{"compound": "Hf₃Cu₂Zn₃", "space_group": "P6̄2m, #189", "system": "Va_Cu⁰ center, 24 atoms per supercell, pure elements as reference", "method": "PBEsol", "defect formation enthalpy ΔHf [eV]": 0.97}
{"compound": "Rb₂FeSe₂O₆", "space_group": "R3̄m, #166", "system": "Fe_Se⁰ center, 44 atoms per supercell, pure elements as reference", "method": "MS0", "remark": "doubtful: it includes the strain energy of another functional's geometry", "defect formation enthalpy ΔHf [eV]": -1.49}
{"compound": "Ga4Al2N3P3", "space_group": "P2", "system": "neutral Al vacancy (site 2 of 2), 24-atom cell, from the pure elements", "method": "LDA", "remark": "doubtful: it includes the strain energy of another functional's geometry", "defect formation enthalpy ΔHf [eV]": 3.71}
{"compound": "YZnRhGe₂", "space_group": "I4̄m2, #119", "system": "Va_Rh⁰ center, 25 atoms per supercell, pure elements as reference", "method": "r2SCAN", "defect formation enthalpy ΔHf [eV]": 1.38}
{"compound": "Mg₂ZnSb₂", "space_group": "P3m1, #156", "system": "Mg_Zn⁰ center, 45 atoms per supercell, pure elements as reference", "method": "MS-PBEl", "remark": "doubtful: it includes the strain energy of another functional's geometry", "defect formation enthalpy ΔHf [eV]": -0.67}
{"compound": "Ag₂CuSnSe₄", "space_group": "I4̄2m, #121", "system": "Cu_Ag⁰ center, 32 atoms per supercell, pure elements as reference", "method": "r2SCAN", "defect formation enthalpy ΔHf [eV]": -0.21}
{"compound": "HfPdZn2", "space_group": "F-43m", "system": "neutral Zn vacancy (next to 4 Hf and 4 Zn), 32-atom cell, from the pure elements", "method": "LAK", "remark": "doubtful: it includes the strain energy of another functional's geometry", "defect formation enthalpy ΔHf [eV]": 0.30}
{"compound": "CaPtAs", "space_group": "P-6m2", "system": "neutral Pt-on-As antisite (site 2 of 2), 36-atom cell, from the pure elements", "method": "HSE06", "remark": "doubtful: it includes the strain energy of another functional's geometry", "defect formation enthalpy ΔHf [eV]": 1.80}
{"compound": "Zn₃Sn₂O₇", "space_group": "Cmc2₁, #36", "system": "Va_Sn⁰ center, 48 atoms per supercell, pure elements as reference", "method": "MACE-MPA-0 (machine-learned potential)", "defect formation enthalpy ΔHf [eV]": 8.85}
{"compound": "KLuW₂O₈", "space_group": "C2/c, #15", "system": "Va_O⁰ center (site 3 of 4), 48 atoms per supercell, pure elements as reference", "method": "WC", "remark": "doubtful: it includes the strain energy of another functional's geometry", "defect formation enthalpy ΔHf [eV]": 5.32}
{"compound": "Ru2PtAl3", "space_group": "Cmmm", "system": "neutral Ru vacancy, 24-atom cell, from the pure elements", "method": "vdW-DF2", "remark": "doubtful: it includes the strain energy of another functional's geometry", "defect formation enthalpy ΔHf [eV]": 1.30}
{"compound": "LaCoC", "space_group": "P4₂/mmc, #131", "system": "Va_La⁰ center, 24 atoms per supercell, pure elements as reference", "method": "PBEsol", "defect formation enthalpy ΔHf [eV]": 5.30}
{"compound": "Sr₂CdO₃", "space_group": "Immm, #71", "system": "Cd_Sr⁰ center, 30 atoms per supercell, pure elements as reference", "method": "PBEsol", "defect formation enthalpy ΔHf [eV]": 3.51}
{"compound": "NaNpCO₅", "space_group": "Pmn2₁, #31", "system": "Va_O⁰ center (site 4 of 4), 32 atoms per supercell, pure elements as reference", "method": "MACE-MPA-0 (machine-learned potential)", "defect formation enthalpy ΔHf [eV]": 4.97}
{"compound": "WRhPt₁₄", "space_group": "P4/mmm, #123", "system": "Va_Pt⁰ center (site 1 of 5), 32 atoms per supercell, pure elements as reference", "method": "PBEsol", "defect formation enthalpy ΔHf [eV]": 1.11}
{"compound": "ordered Hg₀.₂₅Zn₀.₇₅S₀.₂₅Te₀.₇₅", "space_group": "P3m1, #156", "system": "Zn_Te⁰ center (next to 4 Zn), 32 atoms per supercell, pure elements as reference", "method": "PBEsol", "remark": "doubtful", "defect formation enthalpy ΔHf [eV]": 3.06}